Simulation summary

We ran rev-vdW-DF2 on a 2D form of ScAlCl6 in #146 (2-layer) and found that its cleavage energy is 0.20 J/m2.

When Ti4MoWP4 in P4/m is calculated with r²SCAN, the formation energy from the elements is -0.98 eV per atom.

When Zr2Ti2PdAu in #119 is calculated with r²SCAN, the volume per atom is 18.6 Å^3/atom.

We ran r²SCAN on a neutral Nb vacancy defect (Vac_Nb) in tetragonal perovskite SrNbO3 in #140 (vs. pure elements, 30 atoms/cell) and found that its energy of formation is 2.42 eV.

When the BaYNO(100) surface in #29 (7.1 Å thick film) is calculated with r²SCAN, the ionization potential is 2.63 eV.

When the neutral Ge self-interstitial (Ge_i) in V10Ge7 in #162 (34-atom supercell) is calculated with r2SCAN+SOC, the density of states within about 0.4 eV of the Fermi energy is 0.750 states/eV per atom.

We ran MACE-MPA-0+D3(BJ) (machine-learned potential) on AlSe in Cm and found that its K0 is 39 GPa.

We ran GGA-PBEsol on a neutral H interstitial defect (H_i) in Ba2Pt6SnGe in #12 (30-atom supercell) and found that its density of states within about 0.4 eV of the Fermi energy is 0.354 states/eV per atom.

When the Cs2UI6(10-10) surface in #164 (14.3 Å thick film) is calculated with GGA-PBEsol, the avg. NN distance rNN is 3.179 Å, the vertical distance between the film's topmost and bottommost nuclei is 12.01 Å and the shortest interatomic distance is 2.947 Å.

We ran HSE on ZrTi2AgN in #123 and found that its K0 is 174 GPa.

When the CaLaPt4In2(11-20) surface in #187 (6.9 Å thick film) is calculated with HISS (remark: doubtful: it includes the strain energy of another functional's geometry), the γ_surf is 1.10 J/m2.

We ran r²SCAN on a Fe atom occupying a Pt lattice site (Fe_Pt) in EuPt2 in #227 (substitution level 1/16) and found that its ΔE_sub is 1.49 eV.

When a Cd atom occupying a Mg lattice site (Cd_Mg) in magnesium sesquicarbide in #12 (substitution level 1/24) is calculated with r²SCAN, the calculated largest energy gap near the Fermi level is 1.924 eV and the calculated HOMO-LUMO energy gap ΔEHL is 1.924 eV.

We ran r²SCAN on the neutral Se self-interstitial (Se_i) in CdZn7SeTe7 in #1 (vs. pure elements, 32 atoms/cell) and found that its energy of formation is 1.74 eV.

When BeZn3Te4 in I-42m is calculated with r²SCAN, the cell length a is 6.004 Å and the lattice parameter c is 11.97 Å.

We ran SOGGA11 on a Ge atom occupying an Al lattice site (Ge_Al) (site 2 of 3) in ScIn2Al3N6 in #8 (substitution level 1/9) (remark: doubtful: it includes the strain energy of another functional's geometry) and found that its ΔE_sub is 3.53 eV.

We ran PET-OMat-S (machine-learned potential) on a neutral Li interstitial in VSn4S5Se5 in P3m1 (45-atom cell, from the pure elements) (remark: doubtful: it includes the strain energy of another functional's geometry) and found that its energy of formation is -1.56 eV.

When Au4SnGeSb2 in #74 is calculated with HISS, the density of states within about 0.4 eV of the Fermi energy is 0.366 states/eV per atom.

We ran r²SCAN on HfZr3Ir2Ga6 in #160 and found that its formation energy from the elements is -0.69 eV per atom.

When LuScNi2Ga4 in #38 is calculated with optB88-vdW (remark: doubtful: it includes the strain energy of another functional's geometry), the formation energy from the elements is -0.63 eV per atom.

We ran HSE on the Co2PtTe6(11-20) surface in #162 (13.4 Å thick film) and found that its calculated electronic band gap is 0.00 eV.

We ran vdW-DF-C09 on the FePd3Cu(001) surface in #63 (7.7 Å thick film) and found that its magnetization M is 0.83 μB/atom.

We ran PBEsol+U on a S atom occupying an O lattice site (S_O) (next to 1 P) in serrabrancaite (H2MnPO5) (substitution level 1/20) (remark: not the ground state) and found that its total spin magnetic moment of the cell is 16 μB and its largest single-site spin moment (m_max) is 3.991 μB.

We ran r²SCAN on ordered InAs0.8Sb0.2 in #44 and found that its volume per atom is 29.8 Å^3/atom.